| compound | symmetry | system | theory | remark | result | experiment |
|---|---|---|---|---|---|---|
| SrSn$_2$Ge$_2$ (10-11) surface | P-3m1, trigonal | film thickness 10.6 Å | MS0 | doubtful | density of states within about 0.2 eV of the Fermi level 0.378 states/eV per atom | - |
| Ag7Zn2Ga2 | Imm2 | (010) surface, 5.9 Å film | r2SCAN | - | calculated band gap 0.0 eV | - |
| Y$_2$FeCo$_3$ | P6$_3$/mmc, hexagonal | - | PBEsol | - | lowest optical phonon at the zone centre (negative if imaginary) 75.57 cm⁻¹ | - |
| Ba2LaRhO6 | Fm-3m | (110) surface, 12.0 Å film | HSE06 | - | density of states within about 0.2 eV of the Fermi level 0.157 states/eV per atom; spin polarisation near the Fermi level -100 %; largest spin moment on one atom 1.156 μB | - |
| Sc$_2$Ru$_4$GaAl | P4/mmm, tetragonal | - | r2SCAN | - | volume 15 Å³/atom | - |
| Ti$_6$CBi$_2$ (101) surface | I4/mmm, tetragonal | film thickness 19.4 Å | SOGGA | doubtful: the average over energy may be far from the value at the Fermi level itself, and can even change the other way | density of states within about 0.2 eV of the Fermi level 1.067 states/eV per atom | - |
| In$_2$AlP$_3$ | Cmc2$_1$, orthorhombic | - | PBEsol | - | volume 24 Å³/atom | - |
| SrNiCuZn | R3m, rhombohedral | Co$_{\mathrm{Ni}}$ center, site fraction 1/8 | PBEsol | - | substitution energy 0.8 eV | - |
| ZrTa$_2$ | Fd-3m, cubic | neutral Zr$_{\mathrm{Ta}}$ center, 24-site supercell | LDA | - | density of states within about 0.4 eV of the Fermi level 1.711 states/eV per atom | - |
| Mg$_2$NiBr$_6$ | C2/m, monoclinic | 2D sheet, 2L | LDA (VWN) | - | largest spin moment on one atom 1.358 μB | - |
| GaAl$_3$P$_3$As (11-20) surface | P3m1, trigonal | film thickness 5.8 Å | LDA | doubtful: it includes the strain energy of another functional's geometry | surface energy 1.0 J/m2 | - |
| VMo$_3$ (010) surface | Immm, orthorhombic | film thickness 8.7 Å | N12 | doubtful | density of states within about 0.2 eV of the Fermi level 0.827 states/eV per atom | - |
| σ-Ni2P2O7 | P21/c | - | PBEsol | not the ground state | largest spin moment on one atom 1.625 μB | - |
| Tl$_4$SSe | C2/m, monoclinic | - | PBEsol | - | volume 30 Å³/atom | - |
| lanthanum iodide | Cmcm, orthorhombic | 2D sheet, 2L | rVV10 | - | cleavage energy 0.3 J/m2 | - |
| HfSeTe | Cm, monoclinic | - | r2SCAN+D3(BJ) | - | volume 28 Å³/atom | - |
| Ru$_4$RhAl$_5$ (101) surface | P4/mmm, tetragonal | film thickness 8.7 Å | r2SCAN+SOC | - | calculated band gap 0.0 eV | - |
| Zr$_6$AlC$_4$ | P2$_1$/m, monoclinic | neutral Vac$_{\mathrm{Al}}$ center, 44-site supercell, all Δμ = 0 relative to the elemental phases | mBEEF | doubtful: it includes the strain energy of another functional's geometry | formation energy 2.2 eV | - |
| La$_3$ZnO$_6$ | Cmc2$_1$, orthorhombic | neutral Zn$_{\mathrm{La}}$ center (site 1 of 2), 40-site supercell | BEEF-vdW | - | density of states within about 0.4 eV of the Fermi level 0.997 states/eV per atom | - |
| C40 tantalum disilicide | P6$_4$22, hexagonal | - | r2SCAN | - | density of states within about 0.4 eV of the Fermi level 0.286 states/eV per atom | - |
| VCr$_4$Al | F-43m, cubic | neutral Va$_{\mathrm{V}}$ center, 24-site supercell | MS0 | - | density of states within about 0.4 eV of the Fermi level 0.751 states/eV per atom | - |
| ilmenite lithium niobate | - | - | HSE06 | - | calculated widest gap near the Fermi level 5.506 eV; calculated gap between filled and empty levels 5.506 eV | LiNbO3 (R3c): optical gap = 3.9 eV (single crystal) |
| Pb$_4$SSe$_3$ (010) surface | C2/m, monoclinic | film thickness 8.6 Å | HISS | - | calculated band gap 1.9 eV | - |
| TiAl$_7$ | C2/m, monoclinic | Nb$_{\mathrm{Ti}}$ center, site fraction 1/9 | r2SCAN | - | substitution energy 0.1 eV | - |
| chalcopyrite CdSnAs2 | I-42d | P substituting for As, 1 in 20 | r2SCAN | - | lattice constant a 6.142 Å; lattice constant c 11.98 Å; mean distance from the doped site to its 4 nearest neighbours 2.566 Å; change in volume per atom -0.540 % | - |
| MgPb$_3$S$_3$Se (010) surface | Cm, monoclinic | film thickness 6.1 Å | HSE06 | - | calculated band gap 1.2 eV | - |
| AgAsO$_3$ (110) surface | C2/m, monoclinic | film thickness 16.3 Å | HSE06 | - | calculated smallest direct gap 2.168 eV | - |
| Hf$_3$Zr$_2$CN$_4$ (110) surface | I4/mmm, tetragonal | film thickness 4.5 Å | HSE12s | doubtful: it includes the strain energy of another functional's geometry | surface energy 1.7 J/m2 | - |
| Ti$_5$Rh$_4$Pt (110) surface | P4/mmm, tetragonal | film thickness 8.2 Å | r2SCAN | - | surface energy 2.1 J/m2 | - |
| Sc$_2$PBi | R3m, rhombohedral | - | PBEsol | - | formation energy -1.1 eV/atom | - |
| CdSiN$_2$ (010) surface | Pna2$_1$, orthorhombic | film thickness 13.3 Å | r2SCAN+SOC | - | electron affinity 3.9 eV | - |
| Cu$_2$FeAlO$_4$ (10-10) surface | P-3m1, trigonal | film thickness 9.8 Å | PBEsol | doubtful: the run may have ended in a false, metastable or unconverged electronic or spin state | calculated band gap 0.0 eV | - |